r2SCAN meta-GGA run on FeNi6Pd2 (C2/m) finished: elastic modulus c46 = 1.5 GPa
r²SCAN shifted to the HSE06 gap run on Li2VTeO6 (Pnn2) finished: refractive index in the long-wavelength limit = 2.05, electronic contribution to the dielectric constant = 4.22, optical constant n at 589 nm = 2.15, birefringence Δn at long wavelengths = 0.151, birefringence (λ = 589 nm) = 0.170, direct absorption onset at α = 1 μm⁻¹ = 2.61 eV